Si–N bond scission by aqueous HF/HCl in the SiN_x model cluster Si(NHSiH3)3-NH2, 3 further explicit waters, etchant at 1 mol/L, its parts already together, associative path | ωB97M-V/C-PCM//B3LYP-D4 (remark: this method missed its lab check; ωB97M-V's Si-N barriers are far below those from measured etch rates) | Gibbs free energy of activation ΔG‡ at 25 °C for the greatest climb from the reactants or any previously reached minimum 38.7 kJ mol⁻¹ | log10 of the reaction rate per bond in 1/s from the Eyring equation at 25 °C with the preassociated etchant complex at 1 M 6.0
aqueous oxidation of the Si-Ge bond of SiH-Ge at a corner of a ten-atom cage cut from silicon and capped with H, as on a (111) face, with Si elsewhere (a cluster model of SiGe) by H2O2, 3 further explicit waters, etchant at 1 mol/L, an alternative to the lowest path found, one-step oxidation | PBE0-D3(BJ)/SMD//B3LYP-D4 (remark: this method missed its lab check; ωB97M-V's barriers for Ge and SiGe are far above those from measured etch rates) | Gibbs free energy of activation ΔG‡ at 25 °C for the greatest climb from the reactants or any previously reached minimum 123.0 kJ mol⁻¹